Computed values

* Pd3Te2 (space group Cmcm): r2SCAN+SOC mean density of states in a window of roughly ±0.4 eV centred on E_F 0.534 states/eV per atom
* Ti2NbTa2C5 (space group R-3m), W incorporated on the Ti sublattice, 1 out of 8: r2SCAN mean density of states in a window of roughly ±0.4 eV centred on E_F 0.300 states/eV per atom
* BaMgPdZn (space group R3m): HISS mean density of states in a window of roughly ±0.4 eV centred on E_F 0.461 states/eV per atom
* MgY2Ni (space group P4/mmm), Al incorporated on the Ni sublattice, dopant: Al, 12.5%: r2SCAN+rVV10 mean density of states in a window of roughly ±0.4 eV centred on E_F 0.687 states/eV per atom
* TiMo2Al8 (space group Cm), W incorporated on the Mo sublattice (next to 12 Al), 1 out of 10: r2SCAN mean density of states in a window of roughly ±0.4 eV centred on E_F 0.405 states/eV per atom
* Mg14GaSn (space group Amm2), neutral Mg monovacancy (site 6 of 7), 32-atom supercell: HSEsol mean density of states in a window of roughly ±0.4 eV centred on E_F 0.334 states/eV per atom
* CaYIr4 (space group F-43m), neutral B in an interstitial position, 24-atom supercell: AM05 mean density of states in a window of roughly ±0.4 eV centred on E_F 0.707 states/eV per atom
* Sr4Zn3Si (space group Pmm2), neutral Zn monovacancy (site 2 of 3), 32-atom supercell: r2SCAN mean density of states in a window of roughly ±0.4 eV centred on E_F 0.739 states/eV per atom